r²SCAN + T-matrix and Boltzmann transport gives Sc on Si's site in 3C-SiC (F-43m) (charge -1, no free-carrier scattering, 1e20 defects/cm³) (remark: this method missed its lab check on dopants that give free carriers; may not be converged in the phonon mesh) a lattice thermal conductivity κL at 300 K in the mass-only approximation for defect scattering of 385 W/m·K.